First-principles data

Within HSE06 hybrid DFT, a Hf atom (bonded to 1 H at 1.98 Å and 5 O at 2.00 to 2.16 Å; bonded to the added H; 0.9 Å into the amorphous HfO2 from the interface) at interstitial H (charge -1; 2.3 Å into the amorphous HfO2 from the interface) in a stack of amorphous HfO2/amorphous Al2O3 heterostructure (remark: one small model of the interface) is found to have an IAO-derived net atomic charge q(Hf) in the ground state of 1.52 e.